Crystal, System, Functional, Remark, Result
"bare, unpassivated (100) TiN", "surface Ti atom (bonded to 5 N, and to S of the adsorbate; 0.1 Å below the adsorbate-free surface's top heavy atom) beside intact adsorbed PhSH, adsorbed at an areal density of 0.86/nm²", PBEsol ΔSCF on r²SCAN+rVV10 geometries, "its lab check passed, but had no case like this", Ti 2p3/2 chemical shift referenced to the substrate's own Ti 2p3/2 line 0.04 eV
bare C54-TiSi2(001), "surface Ti atom (bonded to 8 Si, and to Cl of the adsorbate; 0.1 Å above the adsorbate-free surface's top heavy atom; one of 2 alike) beside intact adsorbed ZrCl4, coverage 0.64 per nm²", r²SCAN ΔSCF on r²SCAN+rVV10 geometries, "its lab check passed, but had no case like this; the thin slab distorts; the surface is metastable, as it has a lower form; partly dissociated, with a bond stretched by over 18%", "Ti 2p3/2 chemical shift referenced to the substrate's own Ti 2p3/2 line 0.76 eV; ΔBE_initial(Ti 2p3/2) vs. substrate peak 1.10 eV; Ti 2p3/2 XPS shift due to final-state effects, measured from the substrate's own peak -0.34 eV"